First-principles data

compound; case; functional; remark; result
substrate-free Hf₀.₅Zr₀.₅O₂ film 6 cation layers thick, cut parallel to the (001) plane of the monoclinic P21/c crystal; hafnium and zirconium occupying alternate planes, 2 HF added to each face of the 27 Å² cell; r2SCAN+rVV10; "not checked against measurements; sensitive to the arrangement of H; the k-mesh can miss a band edge"; electron affinity measured from the bulk EC to the lower of the two surface vacuum levels 3.12 eV
substrate-free HfO₂ film 5 cation layers thick, cut parallel to the (1̄11) plane of the monoclinic P21/c crystal; 44 Å² surface cell, 6 H₂O added to each of the top and bottom faces; one-shot HSE06 on r2SCAN+rVV10 orbitals and geometries; "not checked against measurements; some molecules are loosely bound and turn easily; sensitive to the arrangement of H; the k-mesh can miss a band edge"; electron affinity E_vac − EC (bulk EC, avg. of both faces) 0.54 eV